First-principles data

According to DFT-PBE, AuGaSeTe [P4/mmm] has a ΔH_f of -0.18 eV/atom.
At the DFT-PBE level, Li2Zn [R3m] shows a ΔH_f of -0.06 eV/atom.
At the DFT-r2SCAN level, SrCaPbTiO6 [I-4] shows a ΔH_f of -2.63 eV/atom.
At the SevenNet-l3i5 (machine-learned potential) level, Cu2AlB2 [Cmmm] shows a ΔH_f of 0.10 eV/atom.
According to DFT-PBEsol, cubic perovskite KPbBr3 has a ΔH_f of -1.28 eV/atom.
At the DFT-PBEsol level, ZrTi7N8 [P2/m] shows a ΔH_f of -1.93 eV/atom.
At the DFT (LDA) level, Ga2NI [P-6m2] shows a ΔH_f of -0.15 eV/atom.
According to PBE+D4, In3AlGaN5 [Cm] (remark: doubtful: it includes the strain energy of another functional's geometry) has a ΔH_f of -0.38 eV/atom.